Q: What does dielectric-dependent r2SCAN hybrid on r2SCAN geometries give for the phosphorus vacancy in the indium core of the 30° Shockley partial in InP (indium(III) phosphide) in F-43m (Burgers vector 1/6⟨112⟩, line along ⟨110⟩, glide plane (111), core structure: glide set, with its core atoms paired along the line, one defect per 16.7 Å of line) (remark: the same calculation in r2SCAN missed its lab check in Si; the core shifts or is rebuilt, so it depends on the defects' spacing; includes the potential of a charged line, which depends on the cell)?
A: The dislocation binding energy of the defect with charge +1, positive if attractive is 1.03 eV.

Q: What does HSE06 on r2SCAN geometries give for interstitial chlorine atom at a 90° Shockley partial dislocation in Si (silicon) in Fd-3m (Burgers vector 1/6⟨112⟩, line along ⟨110⟩, glide plane (111), core structure: glide set, with the single-period reconstruction, one defect per 15.4 Å of line) (remark: the same calculation in r2SCAN missed its lab check; the clean core has a lower form, which was corrected for)?
A: The dislocation binding energy of the defect with charge +1, positive if attractive is 1.55 eV.

Q: What does r2SCAN give for interstitial C at the Si core of the Lomer edge dislocation in SiC in F-43m (Burgers vector 1/2⟨110⟩, line along ⟨110⟩, glide plane (001), core structure: 5/7 ring, one defect per 12.3 Å of line) (remark: this method missed its lab check in Si; the crystal between the cell's cores is strongly sheared)?
A: The dislocation binding energy of the defect with charge +1, positive if attractive is 3.97 eV, the dislocation binding energy of the defect with charge +2, positive if attractive is 3.68 eV and the dislocation binding energy of the defect with charge 0, positive if attractive is 4.37 eV.